Simulation summary

θ-tantalum(III) nitride (P-6m2, hexagonal); derived from our DFT code (r2SCAN) and from the RPA on formation and cohesion (on r2SCAN's orbitals); unsigned error in the DFT E_form relative to RPA: 0.08 eV atom⁻¹
WC-type molybdenum mononitride (P-6m2, hexagonal); derived from our DFT code (r2SCAN) and from the RPA on formation and cohesion (on r2SCAN's orbitals); unsigned error in the DFT E_form relative to RPA: 0.11 eV atom⁻¹
nickel gallium phosphide (Ni₅Ga₂P) (Pbam, orthorhombic); derived from our DFT code (r2SCAN) and from the RPA on formation and cohesion (on r2SCAN's orbitals); unsigned error in the DFT E_form relative to RPA: 0.02 eV atom⁻¹
titanium molybdenum phosphide (TiMoP₂) (Imm2, orthorhombic); derived from VASP (r2SCAN) and from the RPA on formation and cohesion (on r2SCAN's orbitals); unsigned error in the DFT E_form relative to RPA: 0.05 eV atom⁻¹